Simulation summary

When La substituting for Hf at the (101) twin boundary in monoclinic HfO2 (substituting for Hf 3.5 Å from the boundary plane, charge -1, one solute atom per 0.82 nm²) is calculated with r²SCAN (remark: not checked against measurements; no finite-size charge correction), the ΔE_seg from a substitutional site in bulk HfO2 (negative = attractive) is -0.40 eV.